First-principles data

Crystal & Theory & Remark & C-F distance in the transition state (breaking bond) [Å] & Magnitude of the transition state's imaginary frequency (rigid slab) [cm-1] & Net Bader charge on the adsorbate in the transition state [e] & Zero-point correction to the forward barrier [eV] \\
\hline
loss of one F atom from adsorbed CH$_3$F to the surface, forming CH$_3$* and F*, on Al-terminated NiAl(100) & rev-vdW-DF2 & a structure isn't fully relaxed; the program warned about an electronic state & 1.82 & 392 & -0.49 & -0.10 \\
CC(O)CHC(CF$_2$)O* dissociating to CC(O)CHC(CF)O* + F* on Al/Cu-terminated η2-CuAl(001) (b < c < a) & rev-vdW-DF2 & the surface itself rearranges & 1.82 & 198 & -3.80 & -0.05 \\